Computed values

Calculations on Bi7CoAl4O18 (P1) with HSE06 yield a calculated direct gap E$_{g}$^dir of 2.80 eV.

With r2SCAN+rVV10, we obtain for Ge5OSe4 (P63/mmc) a mean atomic volume of 23.6 Å³/atom.

Calculations on W$_{3}$O$_{5}$ (P2$_{1}$) with r2SCAN yield a magnetic moment of 0.00 μB per atom.

With r2SCAN, we obtain for LaIr$_{2}$Al$_{3}$ (Cmcm) a formation energy of -0.93 eV atom⁻¹.

Calculations on HgCd3Te4 (P-43m) with r2SCAN+rVV10 yield a mean atomic volume of 34.7 Å³/atom.

Calculations on RbU$_{2}$O$_{6}$ (P4mm) with r2SCAN yield a magnetic moment of 0.00 μB per atom.

With r2SCAN+rVV10, we obtain for CTeO$_{5}$ (C2/c) a ρ$_{calc}$ of 4.11 g/cm3, an energy above the convex hull of competing phases of 195 meV per atom and a cohesive energy E$_{c}$ of 4.47 eV atom⁻¹.

Calculations on Nb$_{2}$V$_{5}$Cu$_{3}$ (Pmma) with r2SCAN yield a formation energy of 0.00 eV atom⁻¹.